DFT results

Ta4N5 (space group I4/m), neutral nitrogen vacancy (V_N), lowest-energy N site, referenced to elemental N
functional: RPBE on rescaled r²SCAN geometries
remark: not checked against measurements
formation energy: 2.1 eV